ZrGe2SiO8 [No. 65], -0.8% biaxial strain parallel to (001)
functional: revPBE
E_strain: 1.225 meV atom⁻¹
mean biaxial stress (tension positive): -2.451 GPa

ZrSnSe4 [No. 10], +1.5% biaxial strain parallel to (100)
functional: PBE+D3(BJ)
E_strain: 3.502 meV atom⁻¹
mean biaxial stress (tension positive): 1.458 GPa

alpha-lithium metaaluminate, +1.6% strain applied along the [1-100] axis
functional: GGA-PBE
E_strain: 2.222 meV atom⁻¹
uniaxial stress (tension positive): 5.318 GPa

tetradymite-type Sb2SeTe2, +0.8% biaxial strain parallel to (0001)
functional: PBE+D3(BJ)
E_strain: 0.918 meV atom⁻¹
mean biaxial stress (tension positive): 0.648 GPa

Nb3Sb [No. 223], -1.6% biaxial strain parallel to (001)
functional: GGA-PBEsol
E_strain: 11.60 meV atom⁻¹
mean biaxial stress (tension positive): -6.282 GPa

AlSb [F-43m], -2.4% uniaxial strain along [110], other dimensions held
functional: r²SCAN
E_strain: 5.753 meV atom⁻¹
uniaxial stress (tension positive): -2.656 GPa

TlI [Fm-3m], +1% biaxial strain in the (001) plane, other dimensions held
functional: GGA-PBE
E_strain: 0.976 meV atom⁻¹
mean biaxial stress (tension positive): 0.335 GPa

ordered In0.5Al0.5N [No. 156], +3% axial strain along [0001] at fixed cross-section
functional: MACE-MPA-0 (machine-learned potential)
E_strain: 10.84 meV atom⁻¹
uniaxial stress (tension positive): 8.666 GPa

cubic pyrochlore scandium digermanate, -0.8% biaxial strain parallel to (111)
functional: MACE-MPA-0 (machine-learned potential)
E_strain: 1.418 meV atom⁻¹
mean biaxial stress (tension positive): -2.751 GPa

GeSiN2O [No. 8], -3.6% biaxial strain in (001), no Poisson relaxation
functional: GGA-PBEsol
E_strain: 31.49 meV atom⁻¹
mean biaxial stress (tension positive): -11.31 GPa

L12 LuGa3, +3% strain applied along the [111] axis
functional: PET-OMat-S (machine-learned potential)
E_strain: 4.269 meV atom⁻¹
uniaxial stress (tension positive): 2.353 GPa

ordered Hg0.5Zn0.5S0.5Se0.5 [No. 160], -2.4% strain applied along the [0001] axis
functional: Stillinger-Weber (force field)
E_strain: 3.670 meV atom⁻¹
uniaxial stress (tension positive): -2.045 GPa

ordered Mg2Hf0.5Ti0.5O4 [No. 17], +0.8% biaxial strain parallel to (001)
functional: SevenNet-0 (machine-learned potential)
E_strain: 0.865 meV atom⁻¹
mean biaxial stress (tension positive): 1.482 GPa

ScPb2TaO6 [No. 38], +1% biaxial strain parallel to (001)
functional: PET-OMat-S (machine-learned potential)
E_strain: 2.127 meV atom⁻¹
mean biaxial stress (tension positive): 2.367 GPa

Al2PBi [No. 160], +1.5% biaxial strain parallel to (11-20)
functional: PET-OMat-S (machine-learned potential)
E_strain: 3.729 meV atom⁻¹
mean biaxial stress (tension positive): 1.493 GPa

yttrium monoaluminate [No. 74], -0.75% strain applied along the [001] axis
functional: GGA-PBE
E_strain: 0.656 meV atom⁻¹
uniaxial stress (tension positive): -2.692 GPa

wurtzite Si0.5Ge0.5, +3% biaxial strain parallel to (0001)
functional: r²SCAN
E_strain: 24.38 meV atom⁻¹
mean biaxial stress (tension positive): 5.716 GPa

Mg7ZnO8 [Cmmm], -1.5% uniaxial strain along [100]
functional: LDA
E_strain: 2.236 meV atom⁻¹
uniaxial stress (tension positive): -5.055 GPa

Ga2AlAs3 [Cm], -1.5% uniaxial strain along [100], other dimensions held
functional: MACE-MPA-0 (machine-learned potential)
E_strain: 2.149 meV atom⁻¹
uniaxial stress (tension positive): -1.972 GPa

ordered Mg0.25Cd0.125Zn0.625O [No. 8], -0.5% biaxial strain parallel to (001)
functional: MACE-MPA-0 (machine-learned potential)
E_strain: 0.295 meV atom⁻¹
mean biaxial stress (tension positive): -0.741 GPa

AuAg7InSn [Pm], +1.6% uniaxial strain along [001]
functional: SevenNet-0 (machine-learned potential)
E_strain: 0.722 meV atom⁻¹
uniaxial stress (tension positive): 0.701 GPa

SnGe2O6 [C2], +1.2% biaxial strain in the (001) plane
functional: PET-OMat-S (machine-learned potential)
E_strain: 0.738 meV atom⁻¹
mean biaxial stress (tension positive): 0.611 GPa

indium(III) nitride, +1.2% biaxial strain parallel to (0001)
functional: PET-OMat-S (machine-learned potential)
E_strain: 3.132 meV atom⁻¹
mean biaxial stress (tension positive): 2.614 GPa

SrBi2O6 [No. 162], +3% axial strain along [0001] at fixed cross-section
functional: MACE-MPA-0 (machine-learned potential)
E_strain: 3.150 meV atom⁻¹
uniaxial stress (tension positive): 1.998 GPa

hexagonal GST147, +1.2% biaxial strain parallel to (0001)
functional: r²SCAN+rVV10
E_strain: 2.191 meV atom⁻¹
mean biaxial stress (tension positive): 0.919 GPa

ordered Ta0.5Nb0.5Si0.75Ge0.25 [No. 6], +1.5% biaxial strain parallel to (001)
functional: PET-OMat-S (machine-learned potential)
E_strain: 2.978 meV atom⁻¹
mean biaxial stress (tension positive): 1.815 GPa

cinnabar-phase cadmium(II) telluride, +1.5% biaxial strain in (0001), no Poisson relaxation
functional: GGA-PBE
remark: doubtful
E_strain: 2.984 meV atom⁻¹

Al3P2As [No. 156], -2.4% biaxial strain parallel to (0001)
functional: PW91
E_strain: 14.15 meV atom⁻¹
mean biaxial stress (tension positive): -4.493 GPa

beta-gallia [No. 12], +3% biaxial strain parallel to (001)
functional: PBE+D3(BJ)
E_strain: 18.64 meV atom⁻¹
mean biaxial stress (tension positive): 9.100 GPa

Na2Sr2CS [No. 174], +1.5% strain applied along the [0001] axis
functional: GGA-PBEsol
E_strain: 0.949 meV atom⁻¹
uniaxial stress (tension positive): 0.956 GPa

BaCaNb2O6 [P4/mmm], +1.5% biaxial strain in the (110) plane, other dimensions held
functional: PET-OMat-S (machine-learned potential)
E_strain: 6.883 meV atom⁻¹
mean biaxial stress (tension positive): 5.163 GPa

Fe3CoPt3Ni5 [Pmmm], +2.25% shear strain between [001] and [100]
functional: EAM (force field)
E_strain: 1.850 meV atom⁻¹
shear stress: 2.235 GPa